formula & space group & method & remark & energy of mixing from P and As in the Cmce structure [meV/atom] \\
\hline
As7P & P1 & HSE06+D3(BJ) & doubtful: it includes the strain energy of another functional's geometry & 15.42 \\
As$_5$P$_3$ & P1, #1 & HSE06+D3(BJ) & doubtful: it includes the strain energy of another functional's geometry & 41.23 \\